- In₀.₁₂₅Al₀.₆₈₇₅Ga₀.₁₈₇₅N/AlₓGa₁₋ₓN (x = 0.8125) heterojunction, (0001) orientation, at the in-plane lattice constant of GaN: HSE06 + spin-orbit coupling (remark: this method failed a lab check: barrier for holes) valence band discontinuity ΔEv (positive if higher in In₀.₁₂₅Al₀.₆₈₇₅Ga₀.₁₈₇₅N) 0.034 eV